We ran PBEsol ΔSCF on r2SCAN+rVV10 geometries on a surface Al atom (bonded to 5 O, and to O of the adsorbate; 3.4 Å below the adsorbate-free surface's top heavy atom) beside intact adsorbed H2O on a-Al₂O₃ functionalized with OH at 7.2 groups/nm² (coverage 0.90 per nm²) (remark: one small patch, and a learned potential made the glass; the surface is metastable, as it has a lower form; its calibration, in a metal, may not carry over) and found that its aluminum 2p3/2 ionisation energy referred to the adsorbate-free surface's vacuum level after calibration against a single measured line is 79.00 eV.